Computed values

Calculations on the barium copper hafnium sulfide Ba2Cu2HfS5 [C2/m] with HSE06 yield a magnetic moment of 0.00 Bohr magnetons per atom.
Calculations on the silver copper gallium oxide AgCuGa2O4 [P-6m2] with r2SCAN yield a magnetic moment of 0.00 Bohr magnetons per atom.
With learned potential, on a structure that it relaxed and DFT didn't, we obtain for the (0001) surface of barium ruthenium oxide Ba3Ru2O9 [R-3m] a machine-learning force field (MLFF) adsorption energy ΔE_ads of Cl at a geometry relaxed only with the MLFF of 0.43 eV.
Calculations on the barium bismuth oxide BaBi2O4 [C2/m] with r2SCAN yield an ε_elec from r2SCAN of 4.00.
With r2SCAN+U, we obtain for the (112) surface of Sr2CuTeO6 [I4/m] a surface energy of 1.13 J/m2.
Calculations on Cu2CdSiSeS3 [Cm] with HSE06 yield a calculated direct band gap of 2.14 eV and a calculated band gap in the presence of spin-orbit coupling of 2.12 eV.
Calculations on the Ti-Co-Ga compound Ti6Co7Ga16 [I4/mmm] with r2SCAN yield a largest atom-resolved magnetic moment of 0.64 Bohr magnetons, a magnetization of 0.07 T and a spin polarization ratio at the Fermi energy (absolute value) of 60 %.
With r2SCAN, we obtain for the (130) surface of Ta3SiC [Cmcm] (remark: on (130), with the saddle 0.10 eV below the gas) a DFT-r2SCAN reaction barrier for NH3 dissociation starting from the free molecule and clean surface of 0.00 eV.
With PBEsol, we obtain for the Pd-Be compound Pd2Be [I4/mmm] an average formation energy E_f for a vacancy set of 1.54 eV.
With r2SCAN, we obtain for the silver bismuth magnesium oxide Ag16BiMg7O32 [I-4] (no spin) a calculated band-gap energy of 0.00 eV.
With r2SCAN+rVV10, we obtain for rock-salt SrSe [Fm-3m] a mass density of 4.55 g/cc and a cohesion energy of 4.71 eV per atom. Experiment gives it a density of 4.54 g/cm³ and a cohesive energy of 776 kJ/mol (heats of formation).
Calculations on the mercury cadmium titanium oxide Hg8Cd7TiO16 [C2/m] with HSE06 yield a calculated band-gap energy of 0.99 eV.
With r2SCAN+rVV10, we obtain for the (321) surface of A15 Nb3Rh a surface energy of 3.00 J/m2.
Calculations on the bismuth indium oxide Bi17In7O36 [P1] (no spin) with r2SCANh yield a calculated band-gap energy of 3.25 eV.
With r2SCAN, we obtain for the (11-23) surface of barium bismuth oxide Ba3Bi2O8 [R-3m] an ionization energy of 5.94 eV.
Calculations on ZnCo3Fe8O16 [Cm] with r2SCAN+U yield a calculated band-gap energy of 1.51 eV.